r2SCAN meta-GGA gives Pca2₁ Hf0.5Zr0.5O2 with an uncompensated oxygen-vacancy concentration of 3.12% of the O sublattice (σ = 0, single SQS configuration, Hf16Zr16O62) (remark: not checked against measurements) a direction-averaged clamped-strain static permittivity of 23.5, a one third of the trace of the optical dielectric tensor of 5.27, a clamped static relative permittivity along a (long axis) of 20.8, a clamped static relative permittivity along b of 25.5 and a low-frequency dielectric constant along [001], the polar axis, at constant strain of 24.3. r2SCAN+rVV10 predicts that tetragonal (P42/nmc) HfO2 with Mg on 3.12% of the cation sites and compensating vacancies on 1.56% of the O sites (clamped to the polar phase's (111) plane at 0% biaxial strain, in its own lowest orientation, one quasi-random Hf31MgO63 cell) (remark: this method missed its lab check; the tetragonal cell is distorted, and is tetragonal only on average) has a direction-averaged clamped-strain static permittivity of 29.3, a clamped out-of-plane static dielectric constant, with the fourfold axis tilted about 55° from the normal of 31.1, a lowest principal static dielectric constant at constant strain of 20.7, an intermediate principal static dielectric constant at constant strain of 30.6 and a highest principal component of the static clamped-strain permittivity of 36.6. r2SCAN+rVV10 gives O-deficient, Be-doped monoclinic Hf0.5Zr0.5O2 (P21/c), 6.25% of cation sites holding Be and 3.12% of O sites empty for charge neutrality (σ = 0, single SQS configuration, Hf15Zr15Be2O62) a direction-averaged clamped-strain static permittivity of 17.0, a lowest principal static dielectric constant at constant strain of 14.6, an intermediate principal static dielectric constant at constant strain of 17.6 and a highest principal component of the static clamped-strain permittivity of 18.8. r2SCAN meta-GGA predicts that tetragonal P42/nmc ZrO2 with Ca and Nb substituting 3.12% and 6.25% of the cations, respectively (σ = 0, single SQS configuration, Zr29Nb2CaO64) (remark: the same calculation in r2SCAN+rVV10 missed its lab check) has a direction-averaged clamped-strain static permittivity of 52.7, a lowest principal static dielectric constant at constant strain of 19.6, an intermediate principal static dielectric constant at constant strain of 65.6 and a highest principal component of the static clamped-strain permittivity of 72.9. r2SCAN+rVV10 with PBEsol's Born charges and ε∞ predicts that a SrTiO3/LaAlO3 superlattice (perovskite structure, (001) orientation) (1 and 1 cation planes in turn, stress-free, space group P4bm, pseudocubic axes a ≤ b, single domain at 0 K and fixed strain) (remark: this method missed its lab check; omits the quantum motion that keeps real SrTiO3 non-polar) has a mean static dielectric constant ε_0 of 54.0, an out-of-plane static dielectric constant of 26.7, a static ε_r (E ∥ a) of 67.6, a static κ along the b axis of 67.6 and a static dielectric tensor component ε_cc of 26.7. r2SCAN+rVV10 predicts that Hf0.5Zr0.5O2:Al (Pca2₁, 6.25% cation-site substitution, 1.56% of O sites vacant for charge balance) ((111) film, ε_xx = ε_yy = 0%, single SQS cell (Hf15Zr15Al2O63)) (remark: not checked against measurements) has a direction-averaged clamped-strain static permittivity of 25.3, a through-thickness static dielectric constant at fixed strain of 26.5, a one third of the trace of the optical dielectric tensor of 4.79, a clamped static relative permittivity along a (long axis) of 20.1, a clamped static relative permittivity along b of 25.6 and a low-frequency dielectric constant along [001], the polar axis, at constant strain of 30.1. r2SCAN+rVV10 predicts that polar orthorhombic (Pca21) Hf0.5Zr0.5O2 with Gd on 12.5% of the cation sites, Ge on 6.25% of the cation sites and compensating vacancies on 3.12% of the O sites (stress-free, one quasi-random Hf13Zr13Gd4Ge2O62 cell) has a direction-averaged clamped-strain static permittivity of 23.6, a clamped static relative permittivity along a (long axis) of 20.7, a clamped static relative permittivity along b of 24.6 and a low-frequency dielectric constant along [001], the polar axis, at constant strain of 25.5. DFT-LDA gives O-deficient, Al-doped monoclinic HfO2 (P21/c), 6.25% of cation sites holding Al and 1.56% of O sites empty for charge neutrality (-1% biaxial strain relative to the polar phase's (001) plane, lowest-energy orientation for this phase, one Hf30Al2O63 SQS cell) (remark: not checked against measurements) a direction-averaged clamped-strain static permittivity of 17.2, an out-of-plane static permittivity at fixed strain, long axis along the film normal and twofold axis in plane of 15.0, a one third of the trace of the optical dielectric tensor of 4.91, a lowest principal static dielectric constant at constant strain of 14.5, an intermediate principal static dielectric constant at constant strain of 18.4 and a highest principal component of the static clamped-strain permittivity of 18.8. r2SCAN meta-GGA predicts that lanthanum- and silicon-doped Pca2_1 ZrO2 with the two dopants on 6.25% and 3.12% of the cation sites respectively and 1.56% of the O sites vacant for charge compensation (σ = 0, single SQS configuration, Zr29La2SiO63) (remark: the polar phase is strongly distorted) has a direction-averaged clamped-strain static permittivity of 32.1, a clamped static relative permittivity along a (long axis) of 27.0, a clamped static relative permittivity along b of 32.7 and a low-frequency dielectric constant along [001], the polar axis, at constant strain of 36.5. DFT (PBEsol) gives polar orthorhombic (Pca21) Hf0.5Zr0.5O2 with Sc on 6.25% of the cation sites and compensating vacancies on 1.56% of the O sites ((001) film at -3% biaxial strain, one quasi-random Hf15Zr15Sc2O63 cell) (remark: not checked against measurements) a direction-averaged clamped-strain static permittivity of 22.2, a through-thickness static dielectric constant at fixed strain of 24.8, a one third of the trace of the optical dielectric tensor of 5.30, a clamped static relative permittivity along a (long axis) of 19.1, a clamped static relative permittivity along b of 22.6 and a low-frequency dielectric constant along [001], the polar axis, at constant strain of 24.8. DFT (PBEsol) predicts that monoclinic (P21/c) HfO2 (clamped to the polar phase's (101) plane at 0% biaxial strain, in its own lowest orientation) (remark: not checked against measurements; the monoclinic phase is strongly distorted; linear only in small fields; functionals disagree widely) has a direction-averaged clamped-strain static permittivity of 158.4, a static permittivity normal to the film (at fixed strain, with its long axis at about 45° to the film's normal, its twofold axis in the film's plane and the normal within its acute angle) of 88.1, a lowest principal static dielectric constant at constant strain of 17.1, an intermediate principal static dielectric constant at constant strain of 31.0 and a highest principal component of the static clamped-strain permittivity of 427.2. DFT (PBEsol) predicts that monoclinic ZrO2, space group P21/c, with Ti substituted on 6.25% of the cation sublattice (-1% biaxial strain relative to the polar phase's (111) plane, lowest-energy orientation for this phase, one Zr30Ti2O64 SQS cell) (remark: not checked against measurements; the monoclinic phase is strongly distorted) has a direction-averaged clamped-strain static permittivity of 25.3, a strain-clamped static permittivity along the film normal, long axis at ~55° and twofold axis at ~55° to the normal, normal within its acute angle of 23.1, a one third of the trace of the optical dielectric tensor of 5.39, a lowest principal static dielectric constant at constant strain of 18.2, an intermediate principal static dielectric constant at constant strain of 25.0 and a highest principal component of the static clamped-strain permittivity of 32.5. r2SCAN meta-GGA gives monoclinic (P21/c) ZrO2 with Mg on 3.12% of the cation sites and compensating vacancies on 1.56% of the O sites (clamped to the polar phase's (001) plane at 0% biaxial strain, in its own lowest orientation, one quasi-random Zr31MgO63 cell) (remark: not checked against measurements) a direction-averaged clamped-strain static permittivity of 19.7, an out-of-plane static permittivity at fixed strain, long axis along the film normal and twofold axis in plane of 16.7, a one third of the trace of the optical dielectric tensor of 4.80, a lowest principal static dielectric constant at constant strain of 16.4, an intermediate principal static dielectric constant at constant strain of 21.2 and a highest principal component of the static clamped-strain permittivity of 21.5. DFT (PBEsol) gives tetragonal (P42/nmc) ZrO2 with La on 6.25% of the cation sites and compensating vacancies on 1.56% of the O sites (stress-free, one quasi-random Zr30La2O63 cell) (remark: the same calculation in r2SCAN+rVV10 missed its lab check) a direction-averaged clamped-strain static permittivity of 53.4, a lowest principal static dielectric constant at constant strain of 22.6, an intermediate principal static dielectric constant at constant strain of 65.2 and a highest principal component of the static clamped-strain permittivity of 72.5. DFT (PBEsol) gives O-deficient, Lu-doped monoclinic Hf0.5Zr0.5O2 (P21/c), 6.25% of cation sites holding Lu and 1.56% of O sites empty for charge neutrality (-2% biaxial strain relative to the polar phase's (001) plane, lowest-energy orientation for this phase, one Hf15Zr15Lu2O63 SQS cell) (remark: not checked against measurements) a direction-averaged clamped-strain static permittivity of 18.1, an out-of-plane static permittivity at fixed strain, long axis along the film normal and twofold axis in plane of 15.7, a one third of the trace of the optical dielectric tensor of 5.10, a lowest principal static dielectric constant at constant strain of 15.4, an intermediate principal static dielectric constant at constant strain of 19.2 and a highest principal component of the static clamped-strain permittivity of 19.8. DFT-LDA predicts that O-deficient, Gd-doped monoclinic ZrO2 (P21/c), 6.25% of cation sites holding Gd and 1.56% of O sites empty for charge neutrality (-1% biaxial strain relative to the polar phase's (001) plane, lowest-energy orientation for this phase, one Zr30Gd2O63 SQS cell) (remark: not checked against measurements) has a direction-averaged clamped-strain static permittivity of 18.6, an out-of-plane static permittivity at fixed strain, long axis along the film normal and twofold axis in plane of 15.9, a one third of the trace of the optical dielectric tensor of 5.23, a lowest principal static dielectric constant at constant strain of 15.8, an intermediate principal static dielectric constant at constant strain of 19.4 and a highest principal component of the static clamped-strain permittivity of 20.6. r2SCAN meta-GGA predicts that polar orthorhombic (Pca21) Hf0.5Zr0.5O2 with Sn on 6.25% of the cation sites (stress-free, one quasi-random Hf15Zr15Sn2O64 cell) has a direction-averaged clamped-strain static permittivity of 23.7, a clamped static relative permittivity along a (long axis) of 20.0, a clamped static relative permittivity along b of 25.5 and a low-frequency dielectric constant along [001], the polar axis, at constant strain of 25.6. r2SCAN meta-GGA gives lanthanum and tantalum co-doped HfO2, monoclinic P21/c polymorph, 12.5% and 12.5% of cation sites respectively (σ = 0, single SQS configuration, Hf24La4Ta4O64) a direction-averaged clamped-strain static permittivity of 21.0, a lowest principal static dielectric constant at constant strain of 16.6, an intermediate principal static dielectric constant at constant strain of 21.9 and a highest principal component of the static clamped-strain permittivity of 24.4. DFT (PBEsol) gives tetragonal ZrO2 in P42/nmc with La at 6.25% and Y at 6.25% of the cation sites and O vacancies at 3.12% of the O sites for charge neutrality (σ = 0, single SQS configuration, Zr28La2Y2O62) (remark: the same calculation in r2SCAN+rVV10 missed its lab check) a direction-averaged clamped-strain static permittivity of 36.7, a lowest principal static dielectric constant at constant strain of 26.5, an intermediate principal static dielectric constant at constant strain of 36.6 and a highest principal component of the static clamped-strain permittivity of 47.2. DFT-LDA gives P42/nmc HfO2 containing 3.12% uncompensated V_O per O site (epitaxially matched to polar-phase (001) at -2% in-plane biaxial strain, oriented to minimize its own energy, Hf32O62 cell) (remark: the same calculation in r2SCAN+rVV10 missed its lab check; functionals disagree widely) a direction-averaged clamped-strain static permittivity of 57.4, a static ε_zz at fixed strain (z along both the film normal and the fourfold axis) of 18.5, a lowest principal static dielectric constant at constant strain of 18.5, an intermediate principal static dielectric constant at constant strain of 63.0 and a highest principal component of the static clamped-strain permittivity of 90.9. HSE06 hybrid DFT predicts that HfO2:Pr (Pca2₁, 12.5% cation-site substitution, 3.12% of O sites vacant for charge balance) (σ = 0, single SQS configuration, Hf28Pr4O62) (remark: the polar phase is strongly distorted) has a direction-averaged clamped-strain static permittivity of 24.3, a clamped static relative permittivity along a (long axis) of 20.3, a clamped static relative permittivity along b of 25.5 and a low-frequency dielectric constant along [001], the polar axis, at constant strain of 27.2. r2SCAN+rVV10 with PBEsol's Born charges and ε∞ gives Sr-alloyed rock-salt MgO containing 8 Sr in place of Mg per 16 formula units (single quasirandom supercell, lattice fixed at its zero-stress parameters, P1 symmetry, a ≤ b ≤ c in pseudocubic notation, single-domain state at 0 K) (remark: this method missed its lab check; r2SCAN+rVV10 misses the rise in permittivity seen in real (Be,Mg)O films) a mean static dielectric constant ε_0 of 13.6, a static ε_r (E ∥ a) of 12.7, a static κ along the b axis of 14.8 and a static dielectric tensor component ε_cc of 13.1. DFT (PBEsol) gives HfO2:Sr (Pca2₁, 3.12% cation-site substitution, 1.56% of O sites vacant for charge balance) (σ = 0, single SQS configuration, Hf31SrO63) a direction-averaged clamped-strain static permittivity of 22.4, a clamped static relative permittivity along a (long axis) of 20.2, a clamped static relative permittivity along b of 24.1 and a low-frequency dielectric constant along [001], the polar axis, at constant strain of 23.0. DFT-LDA predicts that gadolinium and tantalum co-doped Hf0.5Zr0.5O2, monoclinic P21/c polymorph, 3.12% and 3.12% of cation sites respectively (σ = 0, single SQS configuration, Hf15Zr15GdTaO64) has a direction-averaged clamped-strain static permittivity of 18.7, a lowest principal static dielectric constant at constant strain of 15.2, an intermediate principal static dielectric constant at constant strain of 19.5 and a highest principal component of the static clamped-strain permittivity of 21.5. HSE06 hybrid DFT predicts that La,W-codoped polar orthorhombic ZrO2 (Pca2₁) with 6.25% La and 3.12% W on the cation sites (σ = 0, single SQS configuration, Zr29La2WO64) has a direction-averaged clamped-strain static permittivity of 27.6, a clamped static relative permittivity along a (long axis) of 22.4, a clamped static relative permittivity along b of 30.0 and a low-frequency dielectric constant along [001], the polar axis, at constant strain of 30.3. DFT-LDA gives tetragonal (P42/nmc) HfO2:Ba with Ba at a cation-site fraction of 3.12% and compensating V_O at an O-site fraction of 1.56% (+3% biaxial strain relative to the polar phase's (111) plane, lowest-energy orientation for this phase, one Hf31BaO63 SQS cell) (remark: the same calculation in r2SCAN+rVV10 missed its lab check; the tetragonal cell is distorted, and is tetragonal only on average) a direction-averaged clamped-strain static permittivity of 27.9, a clamped out-of-plane static dielectric constant, with the fourfold axis tilted about 55° from the normal of 22.5, a lowest principal static dielectric constant at constant strain of 20.1, an intermediate principal static dielectric constant at constant strain of 28.9 and a highest principal component of the static clamped-strain permittivity of 34.7. r2SCAN meta-GGA gives polar orthorhombic (Pca21) ZrO2 with Ce on 6.25% of the cation sites ((111) film at -1% biaxial strain, one quasi-random Zr30Ce2O64 cell) (remark: not checked against measurements) a direction-averaged clamped-strain static permittivity of 26.5, a through-thickness static dielectric constant at fixed strain of 27.3, a one third of the trace of the optical dielectric tensor of 5.17, a clamped static relative permittivity along a (long axis) of 22.3, a clamped static relative permittivity along b of 28.1 and a low-frequency dielectric constant along [001], the polar axis, at constant strain of 29.1. r2SCAN meta-GGA predicts that m-Hf0.5Zr0.5O2 (P21/c) (-1% biaxial strain relative to the polar phase's (111) plane, lowest-energy orientation for this phase, one Hf16Zr16O64 SQS cell) (remark: not checked against measurements; the monoclinic phase is strongly distorted) has a direction-averaged clamped-strain static permittivity of 22.9, a strain-clamped static permittivity along the film normal, long axis at ~55° and twofold axis at ~55° to the normal, normal within its acute angle of 21.1, a one third of the trace of the optical dielectric tensor of 4.69, a lowest principal static dielectric constant at constant strain of 15.9, an intermediate principal static dielectric constant at constant strain of 22.4 and a highest principal component of the static clamped-strain permittivity of 30.4. DFT (PBEsol) gives RP-phase Ba2HfO4 ((001)-oriented film under 0% biaxial strain, space group I4/mmm, axes of the ideal Ruddlesden-Popper cell with a ≤ b, single domain, 0 K, constant strain) (remark: not checked against measurements) a mean static dielectric constant ε_0 of 34.7, a static out-of-plane permittivity of 19.7, a static ε_r (E ∥ a) of 42.2, a static κ along the b axis of 42.2 and a static dielectric tensor component ε_cc of 19.7. r2SCAN+rVV10 gives t-phase ZrO2 (space group P42/nmc) (polar-phase (011) in-plane lattice, ε_∥ = -1%, this phase in its lowest-energy epitaxial orientation) (remark: this method missed its lab check) a direction-averaged clamped-strain static permittivity of 52.0, a static ε_zz at fixed strain, z along the film normal and the fourfold axis normal to z of 89.4, a lowest principal static dielectric constant at constant strain of 18.1, an intermediate principal static dielectric constant at constant strain of 48.4 and a highest principal component of the static clamped-strain permittivity of 89.4. r2SCAN+rVV10 gives tetragonal (P42/nmc) Hf0.5Zr0.5O2 with Gd on 6.25% of the cation sites and compensating vacancies on 1.56% of the O sites (clamped to the polar phase's (001) plane at -3% biaxial strain, in its own lowest orientation, one quasi-random Hf15Zr15Gd2O63 cell) (remark: this method missed its lab check) a direction-averaged clamped-strain static permittivity of 40.6, a static ε_zz at fixed strain (z along both the film normal and the fourfold axis) of 20.4, a lowest principal static dielectric constant at constant strain of 20.4, an intermediate principal static dielectric constant at constant strain of 47.9 and a highest principal component of the static clamped-strain permittivity of 53.5. DFT-LDA gives monoclinic (P21/c) HfO2 with Al on 12.5% of the cation sites and compensating vacancies on 3.12% of the O sites (clamped to the polar phase's (001) plane at +2% biaxial strain, in its own lowest orientation, one quasi-random Hf28Al4O62 cell) (remark: not checked against measurements) a direction-averaged clamped-strain static permittivity of 17.8, an ε_r,⊥ (static, clamped), long axis and twofold axis in the film's plane of 19.6, a one third of the trace of the optical dielectric tensor of 4.79, a lowest principal static dielectric constant at constant strain of 14.8, an intermediate principal static dielectric constant at constant strain of 19.0 and a highest principal component of the static clamped-strain permittivity of 19.7.